Computed values

[r²SCAN+rVV10] hydroxylated α-cristobalite SiO2(101) (single silanols, 4.9 OH/nm²), band of the antisymmetric C-H stretch of CH3 bonded to C (12 modes per cell) at the reacting site after the step O-H* + Mo(NtBu)2(NMe2)2 → O-Mo(NtBu)2(NMe2)* + HNMe2, 1.6 nm² cell (remark: such values missed their lab check in r2SCAN+rVV10; the product may have lower forms): ν̃_harm of the band's lowest-wavenumber component = 3087 1/cm, highest harmonic normal-mode frequency within the band = 3127 1/cm, harmonic wavenumber for polarization perpendicular to the surface = 3104 1/cm, harmonic frequency ω as probed by a surface-parallel IR field = 3099 1/cm
[r²SCAN+rVV10] Si(100)-(2×1):H,NH2 (one of each per dimer, NH2 at the same end of every dimer in a row), band of the Si-H stretch of SiH bonded to three Si (2 modes per cell) at the reacting site after the step N-H* + MoO2Cl2 → N-MoO2Cl* + HCl, 1.2 nm² cell (remark: the product may have lower forms): ν̃_harm of the band's lowest-wavenumber component = 2152 1/cm, highest harmonic normal-mode frequency within the band = 2176 1/cm